Calculations on an O atom (in C8H24N4O3Ta; bonded to C, O and Ta) of the adsorbed product of the step O-Ta(NMe2)4* + O3 → O-Ta(NMe2)3(NMeCH2-OOOH)* (earlier: Ta(NMe2)5 binds at O-H and loses NMe2 as HNMe2) on OH-terminated α-cristobalite SiO2(101) bearing 4.9 single Si–OH groups per square nanometer (0.61 nm⁻² coverage) with r²SCAN ΔSCF on r²SCAN+rVV10 geometries (remark: not checked against measurements; the product may have lower forms) yield an initial-state O 1s CLS vs O bonded to O in O3(g) of -0.67 eV. With r²SCAN ΔSCF on r²SCAN+rVV10 geometries, we obtain for an O atom (bonded to H and C, and to La of the surface; donating an H bond to O) of intact adsorbed iPrOH on bare h-La2O3(0001) (0.83 nm⁻² coverage) (remark: its lab check passed, but had no case like this; the substrate's O line converged slowly) an initial-state contribution to the O 1s core-level shift relative to the substrate peak of 1.83 eV.